Simulation summary

When Pt on Si's site next to Se on Si's site in diamond cubic Si (Fd-3m) (charge +1, spin 1/2, about C1 symmetry, nucleus: Pt with 3 Si at 2.32 to 2.34 Å and 1 Se at 2.52 Å, part of the defect and with the most spin) is calculated with HSE06 (remark: sensitive to the k-mesh), the site spin magnetisation (Voronoi-cell integration) is 0.244 electrons, the s-orbital spin population in the atom's PAW sphere is -0.001 electrons, the Np↑ − Np↓ in the atom's PAW sphere is 0.028 electrons and the d-projected spin magnetization within the atom's PAW sphere is 0.069 electrons.
We ran rev-vdW-DF2 on an adlayer of atomic O on Al/Ru-terminated RuAl(110) (1.01 nm² cell) (remark: the surface itself rearranges; lies above a mixture of thinner and denser layers in rev-vdW-DF2; may be far too high, as forms that rebuild the surface were set aside) and found that its Φ at 13.8 adsorbates per nm² is 5.63 eV and its Δq_Bader per adsorbate (mean, negative for electron gain) at 13.8 nm⁻² is -1.38 e.
We ran HISS on Ga-site Sn with added F close to the a-HfO2/a-InGaZnO4 interface (1.1 Å into the amorphous InGaZnO4 from interface 1) (remark: one site in one model; the passivant doesn't stay bonded at the defect; includes a wider rearrangement of the stack; involves a charge at which the stack's own anions bond to each other; the same calculation in HSE06 missed its lab check) and found that its +2/0 CTL referenced to the VBM of amorphous InGaZnO4 is 2.11 eV.
We ran HSE06 ΔSCF on r2SCAN+rVV10 geometries on a Mg atom (in C5H5Mg; bonded to 5 C, and to 2 Cl of the surface) of reacted MgCp2 (turned into C10H10ClMg (with Cl from the slab, on Cl and Si)) on Cl-terminated Si0.5Ge0.5(100)-(2×1) (one Cl per dimer atom) (coverage 0.82 per nm²) (remark: its lab check passed, but had no case like this; one random arrangement of the alloy; its calibration, in a metal, may not carry over; other products may be lower) and found that its BE(Mg 2p3/2) relative to E_vac of the surface prior to adsorption (single-line experimental calibration) is 56.34 eV.
When the Pt_i defect in GaN (gallium nitride) (charge +1, spin 1/2, about C1 symmetry, nucleus: Ga with 4 N at 1.89 to 2.05 Å and 1 Pt at 2.48 Å, 2.48 Å from the atom with the most spin) is calculated with HSE06 (remark: the isotropic part lacks core polarization), the ⁶⁹Ga isotropic hyperfine coupling is -97.6 MHz and the axial hyperfine coupling constant b of ⁶⁹Ga (with A∥ = a + 2b) is -2.53 MHz.
We ran binary-encounter-Bethe (BEB) theory on G0W0 levels//ωB97X-D3(BJ) on gaseous NHF (name: fluorohydridonitrogen) (remark: not checked against measurements) and found that its peak position of the electron-impact ionization cross section is 104 eV.
We ran harmonic transition-state theory on optB88-vdW//rev-vdW-DF2 on the dissociation of adsorbed SiF2 into adsorbed SiF and F on Si/Ti-terminated C54 TiSi2(131) (a < b < c setting) (remark: the same calculation in rev-vdW-DF2 missed its lab check on barriers) and found that its base-10 logarithm of the forward reaction rate constant in s⁻¹ at 200 °C is 12.3, its base-10 logarithm of the forward reaction rate constant in s⁻¹ at 300 °C is 12.4, its base-10 logarithm of the forward reaction rate constant in s⁻¹ at 400 °C is 12.5, its log10 of the reverse rate constant in s⁻¹ at 300 °C, per site at unit coverages is 8.6 and its log₁₀ of the surface reaction probability per collision from the gas phase at 300 °C is 0.0.
We ran r2SCAN on an O atom (bonded to 1 In, 2 Ga and 1 Zn at 1.94 to 2.27 Å) in a-InGaZnO (In:Ga:Zn = 1:2:1) (defect-free, quenched sample 7) (remark: such values missed their lab check; a learned potential made the glass) and found that its C_Q (e²qQ/h) of ¹⁷O is 1.23 MHz and its electric field gradient asymmetry parameter is 0.09.